Computed values

Within r2SCAN ΔSCF on r2SCAN+rVV10 geometries, a surface Sn atom (bonded to 5 O, and to O of the adsorbate; 1.4 Å below the adsorbate-free surface's top heavy atom; one of 2 alike) beside reacted acetylacetone (enol) (split into C5H7O2 (on Sn) and H (on O)) on clean rutile-SnO2(110) slab (surface concentration Γ = 0.78 nm⁻²) (remark: its lab check passed, but had no case like this; its calibration, in a metal, may not carry over; other products may be lower) is found to have a Sn 3d5/2 core ionization energy (relative to the vacuum level of the surface with no adsorbate, calibrated using one experimental peak) of 493.18 eV.
A Sn atom (in C6H18N3Sn; bonded to 3 N, and to O of the surface) of the adsorbed product of the step O-H* + Sn(NMe2)4 → O-Sn(NMe2)3* + HNMe2 on Ge(100)-(2×1) with every dimer capped by one OH and one H, the OH groups aligned on one side of the row (surface concentration Γ = 0.78 nm⁻²) was studied in r2SCAN ΔSCF on r2SCAN+rVV10 geometries (remark: its lab check passed, but had no case like this; its calibration, in a metal, may not carry over; the product may have lower forms; less sure, as electrons probably drifted into a level that the hole pulls down), where its Sn 3d5/2 core ionization energy (relative to the vacuum level of the surface with no adsorbate, calibrated using one experimental peak) equals 491.18 eV.